DFT results

## ZrBrCl [R3m]
LDA results
mean electron effective mass: 0.65 electron masses

## Mo6Cr7 [R-3m]
PBEsol results
elastic constant C33: 432.8 GPa
elastic constant C44: 73.39 GPa
Poisson's ratio (Hill average): 0.362
longitudinal speed of sound in a polycrystal: 6.548 km/s
transverse speed of sound in a polycrystal: 3.046 km/s
elastic Debye temperature: 431.7 K

## Co2CuSn4 [R-3m], (10-11) surface, 3.5 Å film
vdW-DF-C09 results
remark: doubtful: it includes the strain energy of another functional's geometry
surface energy: 1.23 J/m²

## antiperovskite Mn$_{4}$N, Ag$_\text{Mn}$ defect (12-fold site), substitution level 1/32
r²SCAN results
lattice constant a: 3.985 Å
mean distance from the doped site to its 12 nearest neighbours: 2.824 Å
change in volume per atom: 0.231 %

## U2SiGeO8 [I-4]
LDA (VWN) results
largest spin moment on one atom: 1.726 μB

## SrH$_{4}$N$_{2}$ [Fddd], Sc$_\text{Sr}$ defect, substitution level 1/4
HSE06 results
calculated widest gap near the Fermi level: 3.437 eV
calculated gap between filled and empty levels: 0.000 eV

## NbFe2In [Fm-3m]
OFR2 results
density of states within about 0.4 eV of the Fermi level: 0.493 states/eV per atom

## SnZnS2 [Cm], sheet, 3 layers
rVV10 results
remark: doubtful
electron affinity: 4.51 eV

## KNaPdSe2 [Cmc21], (110) surface, 7.1 Å film
HSE06 results
ionization potential: 4.15 eV

## Zr$_{5}$HfC$_{3}$O$_{2}$ [Cm]
MACE-MPA-0 (machine-learned potential) results
transverse speed of sound in a polycrystal: 3.610 km/s
elastic Debye temperature: 498.6 K

## Zn$_{6}$S$_{5}$Se [C222], V$_\text{S}$ (q = 0) defect (site 3 of 3), pure-element reservoirs, 24-atom supercell
HSE06 results
formation energy: 3.91 eV

## Ni$_{3}$BaGe$_{2}$ [P6$_{3}$/mmc], V$_\text{Ni}$ (q = 0) defect (12-fold site), pure-element reservoirs, 36-atom supercell
SevenNet-0 (machine-learned potential) results
formation energy: 0.91 eV

## Ti5V2C3 [R-3m], B substituting for C (site 1 of 2), 1 in 12
r2SCAN+D3(BJ)-ATM results
remark: doubtful: the cells may differ in a second way, such as a distortion that only some of them made, so their differences needn't come from the stated change
substitution energy: 1.47 eV

## L12 Ir$_{3}$Ti, (311)-oriented surface, 3.5 Å slab
r2SCAN+SOC results
density of states within about 0.2 eV of the Fermi level: 1.080 states/eV per atom

## CaSiN$_{2}$ [I$\bar{4}$2d], Sb$_\text{Si}$ defect, substitution level 1/16
r²SCAN results
net spin moment of the cell: 1 μB
largest spin moment on one atom: 0.125 μB

## NbLa$_{3}$O$_{7}$ [Cmcm]
HSE06+BSE results
remark: doubtful
binding energy of the lowest direct exciton: 0.709 eV
energy of the lowest bright exciton: 4.104 eV
refractive index at 589 nm with excitons: 2.249

## CoLiNa$_{2}$H$_{6}$ [P$\bar{3}$m1], (11$\bar{2}$0)-oriented surface, 7.5 Å slab
HSE06 results
calculated smallest direct gap: 3.733 eV

## Cr3Si-type AlNb$_{3}$, Cd$_\text{Al}$ defect, with 25% cadmium
WC results
density of states within about 0.4 eV of the Fermi level: 1.209 states/eV per atom

## LaPd4Sn2 [P42/mnm], (100) surface, 12.0 Å film
WC results
remark: doubtful: it includes the strain energy of another functional's geometry
surface energy: 1.44 J/m²

## V$_{5}$Nb$_{3}$ [Cmmm]
PBEsol results
bulk modulus: 187 GPa

## NiTe [R3m]
r²SCAN results
lattice constant a: 10.47 Å
lattice constant c: 3.622 Å

## Al$_{2}$IrO$_{6}$ [P4$_{2}$/mnm]
PBEsol results
density of states within about 0.4 eV of the Fermi level: 0.429 states/eV per atom

## Ir$_{2}$Si [Pnma]
PET-MAD-S 1.6 (machine-learned potential) results
volume: 13.4 Å³ per atom

## Ga$_{2}$Pd$_{6}$Sc [C2/m], (100)-oriented surface, 7.6 Å slab
vdW-DF-cx results
density of states within about 0.2 eV of the Fermi level: 0.503 states/eV per atom